Calculated properties

At the PBE level, neutral interstitial lithium (Li_i) in GeSi2O6 (C2) (36-atom cell) shows a net spin magnetization integrated over the cell of 0.929 μB and a maximum local spin moment of 0.263 μB.
According to PBEsol, a neutral zinc-site vacancy (V_Zn) in ordered Mg0.5Zn0.5O (R-3m) (28-atom cell) (remark: doubtful: the moment doesn't fit the electron count, so bands are partly filled on this k-mesh) has a net spin magnetization integrated over the cell of 1.846 μB and a maximum local spin moment of 0.126 μB.
According to r2SCAN, barium at the cesium position (Ba_Cs) (15-fold site) in Cs4PdPtC4 (P-3m1) (25% Ba) (remark: doubtful) has a net spin magnetization integrated over the cell of 0.205 μB and a maximum local spin moment of 0.026 μB.
According to PBEsol, a neutral Ge vacancy in Mg2GeSiO6 (R3) (40-atom cell) has a net spin magnetization integrated over the cell of 4 μB and a maximum local spin moment of 0.448 μB.